formula & space group & system & theory & remark & result \\
\hline
Nb2TaSiGe5 & C2, No. 5 & -1.2% biaxial strain in the (001) plane & r2SCAN & - & longest distance from Nb to its first shell of neighbours 2.859 Å; strain normal to the (001) plane 0.414 % \\
C4H9N7 & P21/m, No. 11 & at 8 GPa & EV93 & doubtful & hole mass (harmonic mean over directions) 4.689 m_e \\
Ti2RhNiAg2Al2 & P-4m2, No. 115 & - & rev-vdW-DF2 & - & density of states within about 0.4 eV of the Fermi level 0.657 states/eV per atom \\
KSrSb & P63/mmc, No. 194 & - & LDA & - & bulk modulus 31 GPa \\